Calculated properties

Calculations on orthorhombic AgAl2Au3 in Amm2 with EAM (force field) yield a volume of 17 Å³/atom.
With r2SCAN meta-GGA, we obtain for monoclinic ordered GaP0.4As0.4Sb0.2 in Cm a volume of 23 Å³/atom.